MoPt2-type Pt₂W (010), 5.9-Å-thick slab; DFT-r2SCAN; density of states within about 0.2 eV of the Fermi energy: 1.169 states/eV per atom
hexagonal Sc₃Zr intermetallic (space group P6̄m2), (112̄0) surface plane, 6.5-Å-thick slab; DFT-HSE06; density of states within about 0.2 eV of the Fermi energy: 1.161 states/eV per atom
tetragonal hafnium silver germanide HfAgGe₂ (100) (space group P4/nmm), 3.8-Å-thick slab; rev-vdW-DF2; density of states within about 0.2 eV of the Fermi energy: 0.641 states/eV per atom
LuAg4 (space group I4/m), (100) surface, 9.9 Å film; BEEF-vdW; density of states within about 0.2 eV of the Fermi energy: 0.488 states/eV per atom
tetragonal Ag₄Zn₅Al intermetallic (space group P4/mmm), (110) surface plane, 7.9-Å-thick slab; HISS; density of states within about 0.2 eV of the Fermi energy: 0.251 states/eV per atom
hexagonal RuNi₂Cu intermetallic (space group P6̄m2), (112̄0) surface plane, 3.8-Å-thick slab; DFT-r2SCAN; density of states within about 0.2 eV of the Fermi energy: 1.006 states/eV per atom; spin polarization P close to the Fermi level: -22.92 %; max. atomic spin moment ms: 1.235 Bohr magnetons
tetragonal niobium selenide Nb₅Se₄ (001) (space group I4/m), 5.1-Å-thick slab; DFT-HSE06 (remark: doubtful); density of states within about 0.2 eV of the Fermi energy: 0.414 states/eV per atom
Ti4GaGeN2 (space group P-6m2), (11-20) surface, 7.5 Å film; DFT-PBEsol; density of states within about 0.2 eV of the Fermi energy: 0.590 states/eV per atom
triclinic MnIr₂Ni₆ intermetallic (space group P1̄), (100) surface plane, 8.6-Å-thick slab; DFT-PBEsol (remark: not the ground state); density of states within about 0.2 eV of the Fermi energy: 1.695 states/eV per atom; spin polarization P close to the Fermi level: -19.70 %; max. atomic spin moment ms: 2.742 Bohr magnetons
tetragonal zirconium nickel silicide ZrNi₂Si₂ (100) (space group I4/mmm), 11.2-Å-thick slab; DFT-HSE06; density of states within about 0.2 eV of the Fermi energy: 0.514 states/eV per atom
Ti6CBi2 (space group I4/mmm), (101) surface, 19.4 Å film; DFT-HSE06 (remark: doubtful: the average over energy may be far from the value at the Fermi level itself, and can even change the other way); density of states within about 0.2 eV of the Fermi energy: 0.565 states/eV per atom
tetragonal zirconium selenide Zr₃Se₂ (100) (space group I4/mmm), 3.7-Å-thick slab; DFT-r2SCAN; density of states within about 0.2 eV of the Fermi energy: 1.558 states/eV per atom